r2SCAN gives an O atom (neighbours Ga at 1.84 Å (which has 5 O), Ga at 1.93 Å (5 O), Ga at 1.94 Å (5 O)) in Ga₂O₃ with an amorphous structure (pristine, quenched model 5) (remark: not checked against measurements; a learned potential made the glass) an initial-state O 1s core-level binding energy shift relative to the O average in the defect-free film of -0.58 eV.
r2SCAN predicts that an O atom (bonded to 3 Ga; 3.68 Å from the defect) at interstitial H (charge +1; as a hydroxyl; nearest metals Ga at 2.3 Å, In at 2.6 Å, Ga at 2.8 Å, Ga at 2.8 Å and Ga at 2.9 Å) in amorphous In-Ga-Zn-O (In:Ga:Zn = 1:2:1) (remark: not checked against measurements; a learned potential made the glass; without the cell's charged background, about 0.2 eV higher per unit of positive charge; with the core hole its sign may differ) has an initial-state O 1s core-level binding energy shift relative to the O average in the defect-free film of 0.34 eV and an initial-state contribution to the O 1s binding energy shift, referenced to the same atom with no defect present of 0.02 eV.